interstitial H in amorphous In-Ga-Zn oxide (In:Ga:Zn = 2:3:1) (174-atom sample no. 5) was studied in DD-PBE0 + transition-state theory with r2SCAN prefactors (remark: a learned potential made the glass; the activation energy is too high, to judge by measurements), where its activation energy for defect diffusion (charge +1, 100–400 °C) equals 1.58 eV and its log10 of the diffusion pre-exponential factor D0 in cm²/s, charge state +1, 100 to 400 °C equals -1.1. interstitial H in a-InGaZnO4 at a reduced density of 5.53 g/cm³ (168-atom sample no. 2) was studied in HISS + transition-state theory with r2SCAN prefactors (remark: a learned potential made the glass; the activation energy is too high, to judge by measurements), where its activation energy for defect diffusion (charge +1, 100–400 °C) equals 1.36 eV and its log10 of the diffusion pre-exponential factor D0 in cm²/s, charge state +1, 100 to 400 °C equals -1.1. Within HSE06 + transition-state theory with r2SCAN prefactors, oxygen vacancy in amorphous In–Ga–O (In:Ga = 1:2) (180-atom sample no. 6) (remark: a learned potential made the glass; not checked against measurements; corrected for the glass's own relaxation) is found to have an activation energy for defect diffusion (charge +2, 100–400 °C) of 1.59 eV and a log10 of the diffusion pre-exponential factor D0 in cm²/s, charge state +2, 100 to 400 °C of -0.7. Within HSE06 + transition-state theory with r2SCAN prefactors, oxygen vacancy in amorphous indium–gallium–zinc oxide (In:Ga:Zn atomic ratio 1:3:6) (154-atom sample no. 1) (remark: a learned potential made the glass; not checked against measurements) is found to have an activation energy for defect diffusion (charge +2, 100–400 °C) of 1.67 eV and a log10 of the diffusion pre-exponential factor D0 in cm²/s, charge state +2, 100 to 400 °C of -0.5. interstitial H in amorphous In-Ga-Zn oxide (In:Ga:Zn = 1:1:4) (156-atom sample no. 1) was studied in HSE06 (relaxed in HSE06) + transition-state theory with r2SCAN prefactors (remark: a learned potential made the glass; the activation energy is too high, to judge by measurements), where its activation energy for defect diffusion (charge +1, 100–400 °C) equals 1.09 eV and its log10 of the diffusion pre-exponential factor D0 in cm²/s, charge state +1, 100 to 400 °C equals -1.2. Within HSE06 (relaxed in HSE06) + transition-state theory with r2SCAN prefactors, interstitial hydrogen in amorphous gallium zinc oxide (Ga:Zn = 2:1) (168-atom sample no. 5) (remark: a learned potential made the glass; the activation energy is too high, to judge by measurements) is found to have an activation energy for defect diffusion (charge +1, 100–400 °C) of 1.10 eV and a log10 of the diffusion pre-exponential factor D0 in cm²/s, charge state +1, 100 to 400 °C of -2.3. Within HISS + transition-state theory with r2SCAN prefactors, interstitial H in a non-crystalline In-Ga-Zn mixed oxide (In:Ga:Zn = 4:1:1 by moles of metal) (174-atom sample no. 1) (remark: a learned potential made the glass; the activation energy is too high, to judge by measurements) is found to have an activation energy for defect diffusion (charge +1, 100–400 °C) of 1.79 eV and a log10 of the diffusion pre-exponential factor D0 in cm²/s, charge state +1, 100 to 400 °C of -0.6. interstitial H in a non-crystalline In-Ga-Zn mixed oxide (In:Ga:Zn = 2:1:3 by moles of metal) (162-atom sample no. 2) was studied in HSE06 (relaxed in HSE06) + transition-state theory with r2SCAN prefactors (remark: a learned potential made the glass; the activation energy is too high, to judge by measurements), where its activation energy for defect diffusion (charge +1, 100–400 °C) equals 1.13 eV and its log10 of the diffusion pre-exponential factor D0 in cm²/s, charge state +1, 100 to 400 °C equals -1.2. Within HISS + transition-state theory with r2SCAN prefactors, oxygen vacancy in amorphous In–Ga–O (In:Ga = 2:1) (180-atom sample no. 8) (remark: a learned potential made the glass; not checked against measurements; the highest saddle's energy is only estimated) is found to have an activation energy for defect diffusion (charge +2, 100–400 °C) of 1.54 eV and a log10 of the diffusion pre-exponential factor D0 in cm²/s, charge state +2, 100 to 400 °C of -0.9. interstitial hydrogen in amorphous gallium zinc oxide (Ga:Zn = 1:1) (162-atom sample no. 7) was studied in HSE06 (relaxed in HSE06) + transition-state theory with r2SCAN prefactors (remark: a learned potential made the glass; the activation energy is too high, to judge by measurements), where its activation energy for defect diffusion (charge +1, 100–400 °C) equals 1.30 eV and its log10 of the diffusion pre-exponential factor D0 in cm²/s, charge state +1, 100 to 400 °C equals -1.3. Within HISS + transition-state theory with r2SCAN prefactors, interstitial hydrogen in amorphous gallium zinc oxide (Ga:Zn = 1:2) (156-atom sample no. 5) (remark: a learned potential made the glass; the activation energy is too high, to judge by measurements) is found to have an activation energy for defect diffusion (charge +1, 100–400 °C) of 1.44 eV and a log10 of the diffusion pre-exponential factor D0 in cm²/s, charge state +1, 100 to 400 °C of -1.8. Within HSE06 (relaxed in HSE06) + transition-state theory with r2SCAN prefactors, an O vacancy in amorphous In-Ga-Zn oxide (In:Ga:Zn = 10:1:1) (177-atom sample no. 4) (remark: a learned potential made the glass; not checked against measurements; the highest saddle's energy is only estimated; a lower path may be missing) is found to have an activation energy for defect diffusion (charge +2, 100–400 °C) of 1.24 eV and a log10 of the diffusion pre-exponential factor D0 in cm²/s, charge state +2, 100 to 400 °C of -1.9.